Calculated properties

Compound  Space group  Case  Method  Mean outward shift of the defect site's first shell of neighbours [Å]  Largest shift of a host atom [Å]
ScNb2Rh9  P4/mmm  neutral Nb-on-Rh antisite (site 4 of 4), 48-atom cell  r²SCAN  0.035  0.237
monoclinic Pd2AuAgSn4  P2/m, No. 10  neutral gold-on-tin antisite defect (next to 1 Ag, 2 Au and 3 Pd), 32-atom cell  r²SCAN  0.013  0.072
cubic ScCu4Al  F-43m, No. 216  neutral scandium-on-copper antisite defect, 24-atom cell  r²SCAN  0.063  0.098
NbW3MoC5  P3m1  neutral C vacancy (site 3 of 5), 40-atom cell  r²SCAN  0.025  0.041
monoclinic ordered Hf0.75Zr0.25O2  Pm, No. 6  neutral zirconium monovacancy, 48-atom cell  r²SCAN  0.116  0.272
CaLa2CBi  P4/mmm  neutral C vacancy, 30-atom cell  r²SCAN  0.085  0.100
monoclinic ordered WGe0.5Si1.5  P21/m, No. 11  neutral silicon monovacancy (site 1 of 3), 24-atom cell  r²SCAN  -0.031  0.143
MgHgS2  Pmc21  neutral S vacancy (site 2 of 2), 32-atom cell  r²SCAN  -0.237  0.801
trigonal HfZr2TaN4  P3m1, No. 156  neutral nitrogen monovacancy (next to 3 Hf and 3 Zr), 32-atom cell  r²SCAN  0.022  0.042
In2GaBAs4  Pmm2  neutral Ga-on-B antisite, 32-atom cell  r²SCAN  0.291  0.299
Mo2CoNi  P4/mmm  neutral Co-on-Mo antisite, 32-atom cell  r²SCAN  -0.037  0.061
orthorhombic Lu5Sn3O  Fmmm, No. 69  neutral oxygen monovacancy, 36-atom cell  r²SCAN  -0.028  0.033
tetragonal ordered SrTa0.5Nb0.5O3  P4/mmm, No. 123  neutral oxygen monovacancy (next to 1 Nb and 1 Ta), 30-atom cell  r²SCAN  -0.095  0.158
orthorhombic Hf4IrZn3  Pmmm, No. 47  neutral hafnium monovacancy (next to 6 Hf, 2 Ir and 6 Zn), 32-atom cell  r²SCAN  -0.115  0.494
cubic manganese hexafluorotitanate (MnTiF6)  Fm-3m, No. 225  neutral manganese monovacancy, 32-atom cell  r²SCAN  0.106  0.120
triclinic Y8GaAl2  P-1, No. 2  neutral yttrium monovacancy (next to 3 Al, 1 Ga and 7 Y), 33-atom cell  r²SCAN  -0.196  0.836